Relaxed structures from a DFT study of In on Ga's site next to Mg on Ga's site in GaN (P63mc)

They can include metastable forms, forms that only their symmetry keeps from distorting, and reference structures, such as a clean host or a free molecule. Many lattices were held, and may come from another functional. Learned potentials proposed many of the starting structures, and made any amorphous part.

A supercell with the defect (34 Ga, 1 In, 1 Mg and 36 N atoms, charge -1), relaxed in r2SCAN:
72
Lattice="-7.9599 2.7574 5.1846 7.9599 -2.7574 5.1846 4.7759 8.2721 5.1846" pbc="T T T"
N 0.029 1.841 1.951
Ga -1.582 0.931 2.582
Ga 1.603 0.933 2.626
N 6.383 -1.845 4.537
N -1.551 0.916 4.539
N 4.781 0.924 4.534
N -3.179 3.669 4.549
N -0.004 3.682 4.539
N 3.166 3.652 4.539
N 1.602 0.929 4.568
Ga 4.799 -0.912 5.198
Ga -3.149 1.817 5.188
Ga 0.01 1.846 5.186
Ga 3.195 1.827 5.19
Ga 6.358 1.854 5.188
Ga -1.596 4.598 5.184
Ga 1.588 4.59 5.184
Ga 4.749 4.572 5.176
Ga 3.141 7.347 5.184
N 4.87 -0.874 7.103
N 3.205 1.838 7.133
N -0.018 1.869 7.128
N 6.377 1.857 7.137
N -4.771 4.591 7.131
N -1.606 4.589 7.134
N 1.605 4.573 7.134
N 4.772 4.602 7.131
N -0.003 7.253 7.108
N 3.182 7.35 7.138
N -3.18 1.836 7.154
N 7.954 4.591 7.15
N 6.367 7.352 7.286
Ga 1.582 0.945 7.739
Mg 0.027 9.179 7.72
Ga -1.585 0.919 7.773
Ga 4.795 0.905 7.773
Ga 7.958 0.922 7.771
Ga -3.182 3.671 7.774
Ga -0.007 3.693 7.774
Ga 3.191 3.668 7.775
Ga 6.364 3.685 7.774
Ga 9.54 3.671 7.776
Ga -4.774 6.428 7.775
Ga -1.584 6.433 7.773
Ga 1.579 6.423 7.769
Ga 4.759 6.43 7.809
Ga 7.976 6.423 7.818
N 1.593 1.074 9.675
N -0.015 3.706 9.728
N 3.198 3.691 9.725
N 6.352 3.673 9.719
N 9.527 3.664 9.72
N -1.599 6.444 9.733
N 1.607 6.404 9.725
N -3.322 9.121 9.675
N 0.144 9.11 9.735
N 4.769 6.43 9.751
N 7.97 6.428 9.771
In -1.576 10.1 10.343
Ga -0.01 1.873 10.368
Ga 3.204 1.862 10.361
Ga 1.599 4.586 10.366
Ga 4.779 4.597 10.373
Ga 7.945 4.572 10.387
Ga 0.025 7.335 10.37
Ga 3.176 7.354 10.362
Ga 6.36 7.357 10.396
N 1.595 4.589 12.319
N 4.77 4.584 12.317
N 3.144 7.359 12.307
N 6.291 7.397 12.325
Ga 4.744 6.438 12.922

A supercell with the defect (34 Ga, 1 In, 1 Mg and 36 N atoms, charge -1), relaxed in HSE06:
72
Lattice="-7.9599 2.7574 5.1846 7.9599 -2.7574 5.1846 4.7759 8.2721 5.1846" pbc="T T T"
N 0.029 1.841 1.952
Ga -1.582 0.931 2.582
Ga 1.602 0.933 2.625
N 6.384 -1.845 4.538
N -1.552 0.916 4.54
N 4.781 0.925 4.535
N -3.179 3.67 4.549
N -0.004 3.682 4.539
N 3.167 3.653 4.54
N 1.602 0.931 4.567
Ga 4.799 -0.912 5.197
Ga -3.15 1.817 5.188
Ga 0.009 1.846 5.186
Ga 3.194 1.828 5.189
Ga 6.359 1.853 5.187
Ga -1.597 4.598 5.184
Ga 1.588 4.59 5.183
Ga 4.749 4.573 5.175
Ga 3.143 7.346 5.183
N 4.875 -0.871 7.102
N 3.204 1.839 7.133
N -0.019 1.868 7.129
N 6.377 1.858 7.138
N -4.772 4.591 7.132
N -1.607 4.588 7.134
N 1.605 4.573 7.135
N 4.772 4.601 7.132
N -0.002 7.247 7.106
N 3.182 7.35 7.138
N -3.18 1.836 7.155
N 7.954 4.59 7.152
N 6.366 7.353 7.285
Ga 1.581 0.944 7.739
Mg 0.026 9.179 7.722
Ga -1.586 0.919 7.773
Ga 4.795 0.906 7.771
Ga 7.958 0.922 7.771
Ga -3.182 3.671 7.773
Ga -0.007 3.692 7.773
Ga 3.191 3.668 7.774
Ga 6.364 3.684 7.774
Ga 9.54 3.671 7.776
Ga -4.774 6.428 7.774
Ga -1.584 6.432 7.771
Ga 1.579 6.423 7.768
Ga 4.759 6.43 7.808
Ga 7.975 6.424 7.816
N 1.593 1.07 9.677
N -0.014 3.706 9.729
N 3.198 3.691 9.726
N 6.352 3.674 9.719
N 9.528 3.664 9.721
N -1.598 6.443 9.733
N 1.607 6.405 9.726
N -3.317 9.122 9.677
N 0.141 9.112 9.745
N 4.769 6.429 9.75
N 7.97 6.429 9.771
In -1.577 10.101 10.345
Ga -0.009 1.872 10.367
Ga 3.203 1.862 10.36
Ga 1.598 4.587 10.365
Ga 4.779 4.597 10.372
Ga 7.946 4.573 10.386
Ga 0.026 7.336 10.37
Ga 3.177 7.354 10.362
Ga 6.36 7.358 10.395
N 1.595 4.589 12.319
N 4.77 4.584 12.317
N 3.144 7.359 12.308
N 6.285 7.4 12.322
Ga 4.744 6.438 12.922

A supercell with the defect (34 Ga, 1 In, 1 Mg and 36 N atoms, charge -1), relaxed in PBEsol:
72
Lattice="-7.9599 2.7574 5.1846 7.9599 -2.7574 5.1846 4.7759 8.2721 5.1846" pbc="T T T"
N 0.03 1.841 1.951
Ga -1.581 0.932 2.583
Ga 1.604 0.934 2.625
N 6.384 -1.846 4.537
N -1.551 0.916 4.539
N 4.781 0.925 4.534
N -3.179 3.669 4.549
N -0.005 3.682 4.539
N 3.167 3.653 4.539
N 1.602 0.931 4.566
Ga 4.8 -0.912 5.197
Ga -3.149 1.817 5.191
Ga 0.01 1.846 5.186
Ga 3.195 1.827 5.19
Ga 6.358 1.853 5.188
Ga -1.597 4.598 5.185
Ga 1.588 4.589 5.185
Ga 4.75 4.572 5.176
Ga 3.142 7.347 5.185
N 4.877 -0.87 7.101
N 3.205 1.837 7.133
N -0.019 1.87 7.128
N 6.377 1.858 7.137
N -4.771 4.591 7.131
N -1.607 4.588 7.134
N 1.605 4.572 7.135
N 4.772 4.601 7.131
N -0.003 7.245 7.106
N 3.181 7.35 7.138
N -3.179 1.836 7.156
N 7.953 4.59 7.152
N 6.366 7.353 7.288
Ga 1.581 0.945 7.739
Mg 0.025 9.18 7.719
Ga -1.585 0.919 7.774
Ga 4.796 0.906 7.773
Ga 7.959 0.923 7.772
Ga -3.182 3.671 7.774
Ga -0.008 3.693 7.774
Ga 3.192 3.667 7.775
Ga 6.363 3.685 7.775
Ga 9.54 3.671 7.777
Ga -4.773 6.429 7.775
Ga -1.585 6.432 7.773
Ga 1.579 6.421 7.769
Ga 4.758 6.43 7.808
Ga 7.977 6.423 7.817
N 1.593 1.074 9.674
N -0.015 3.706 9.728
N 3.198 3.691 9.725
N 6.351 3.673 9.718
N 9.528 3.664 9.72
N -1.599 6.444 9.733
N 1.606 6.405 9.725
N 4.768 6.429 9.749
N -3.321 9.121 9.674
N 0.145 9.109 9.741
N 7.97 6.428 9.771
In -1.577 10.1 10.345
Ga -0.01 1.872 10.369
Ga 3.204 1.862 10.362
Ga 1.598 4.586 10.366
Ga 4.778 4.597 10.373
Ga 7.946 4.571 10.385
Ga 0.025 7.334 10.373
Ga 3.175 7.353 10.362
Ga 6.358 7.359 10.393
N 1.595 4.589 12.319
N 4.771 4.585 12.316
N 3.142 7.359 12.307
N 6.284 7.401 12.32
Ga 4.743 6.44 12.922

A supercell with the defect (34 Ga, 1 In, 1 Mg and 36 N atoms, charge -1), relaxed in RPBE:
72
Lattice="-7.9599 2.7574 5.1846 7.9599 -2.7574 5.1846 4.7759 8.2721 5.1846" pbc="T T T"
N 0.028 1.84 1.952
Ga -1.584 0.931 2.584
Ga 1.603 0.934 2.624
N 6.383 -1.846 4.537
N -1.55 0.916 4.539
N 4.781 0.924 4.533
N -3.179 3.669 4.549
N -0.005 3.683 4.539
N 3.166 3.652 4.54
N 1.603 0.929 4.567
Ga 4.799 -0.913 5.198
Ga -3.15 1.817 5.189
Ga 0.01 1.846 5.186
Ga 3.195 1.827 5.19
Ga 6.357 1.854 5.188
Ga -1.596 4.598 5.185
Ga 1.588 4.59 5.185
Ga 4.749 4.572 5.177
Ga 3.141 7.347 5.186
N 4.865 -0.876 7.105
N 3.206 1.837 7.133
N -0.018 1.869 7.129
N 6.376 1.857 7.138
N -4.771 4.591 7.131
N -1.606 4.59 7.134
N 1.605 4.574 7.135
N 4.772 4.602 7.131
N 7.953 4.591 7.149
N -0.003 7.258 7.11
N 3.181 7.351 7.139
N -3.18 1.836 7.154
N 6.367 7.352 7.286
Ga 1.583 0.943 7.738
Mg 0.026 9.18 7.717
Ga -1.585 0.918 7.773
Ga 4.794 0.903 7.774
Ga 7.958 0.922 7.771
Ga -3.182 3.671 7.773
Ga -0.007 3.694 7.775
Ga 3.192 3.668 7.776
Ga 6.363 3.685 7.774
Ga 9.54 3.67 7.776
Ga -4.773 6.429 7.775
Ga -1.583 6.435 7.774
Ga 1.578 6.425 7.77
Ga 4.758 6.43 7.808
Ga 7.977 6.423 7.817
N 1.593 1.075 9.674
N -0.015 3.706 9.729
N 3.199 3.691 9.725
N 6.352 3.674 9.718
N 9.526 3.665 9.72
N -1.599 6.445 9.733
N 1.607 6.404 9.725
N -3.323 9.12 9.674
N 0.147 9.109 9.726
N 4.77 6.43 9.751
N 7.971 6.428 9.771
In -1.575 10.099 10.341
Ga -0.012 1.871 10.369
Ga 3.205 1.862 10.362
Ga 1.598 4.585 10.366
Ga 4.779 4.597 10.374
Ga 7.945 4.573 10.387
Ga 0.025 7.335 10.37
Ga 3.176 7.354 10.362
Ga 6.361 7.357 10.396
N 1.595 4.588 12.319
N 4.771 4.584 12.317
N 3.144 7.359 12.307
N 6.296 7.394 12.327
Ga 4.746 6.439 12.921
